Calculations on intermetallic TiCuAl6 (space group Cmmm, no. 65) with DFT-HSE06 yield a DOS within ~0.4 eV of E_F of 0.248 states/eV per atom.
With WC, we obtain for intermetallic Ca2Pd6Sn (0001) (space group P-3m1, no. 164) (6.0-Å-thick slab) (remark: doubtful: it includes the strain energy of another functional's geometry) a γ_surf of 1.06 J m⁻².
Calculations on neutral V(N) (next to 3 Mo, 1 Ta and 2 W) in TaWMo2N4 (tantalum tungsten molybdenum nitride) (space group C2, no. 5) (simulation box of 24 atoms) with DFT-PBEsol yield a DOS within ~0.4 eV of E_F of 0.389 states/eV per atom.
Calculations on a neutral Ti-on-As antisite (9-fold site) in Zr3Ti4As4 (space group Immm) (33-atom cell, from the pure elements) with DFT-HSE06 (remark: doubtful: it includes the strain energy of another functional's geometry) yield a formation enthalpy of 3.80 eV.
Calculations on the (010) surface of bismuth selenide iodide (BiSeI) (space group Pnma, no. 62) (6.3-Å-thick slab) with HSE06@PBE yield an ionization energy of 6.06 eV. Experiment gives BiSeI (Pnma) an ionisation energy of 6.3 eV (approximate, BiOI contamination on sample surface).
Calculations on MgPb2SnSe4 (magnesium lead tin selenide) (space group Cmmm, no. 65) with DFT-r2SCAN yield a lattice parameter along the a axis of 8.507 Å, a cell parameter along the b axis of 11.98 Å, a c-axis lattice parameter of 4.239 Å, a density of 6.712 g/cm³, a ⟨d_NN⟩ of 2.933 Å and an avg. distance from Pb to its 6 NNs of 3.004 Å.
With DFT-HSE06, we obtain for the (10-10) surface of Ti6AuAs2 (titanium gold arsenide) (space group P-62m, no. 189) (12.1-Å-thick slab) a computed bandgap energy of 0.00 eV.
Calculations on Fe substituting for Sn in NbSnS2Se2 (space group P-3m1) (1 in 4) with rVV10 yield a DOS within ~0.4 eV of E_F of 0.474 states/eV per atom and a largest single-site spin moment (m_max) of 1.266 μ_B.
With DFT-r2SCAN, we obtain for the (11-20) surface of RbLiGeF6 (space group P312) (7.8 Å film) an ionization energy of 7.19 eV.
Calculations on the (110) surface of Ta2MoMn (space group P4/mmm) (11.0 Å film) with DFT-HSE06 yield a computed bandgap energy of 0.00 eV.
Calculations on ScTa2Ru (space group Immm) with DFT (LDA) yield a DOS within ~0.2 eV of E_F of 0.754 states/eV per atom and an average Fermi velocity of 3.935 10⁵ m/s.
With MACE-MPA-0 (machine-learned potential), we obtain for V2MoGe6 (vanadium molybdenum germanide) (space group C222, no. 21) (remark: without LO-TO splitting) a top zone-centre optical mode of 260 cm^-1.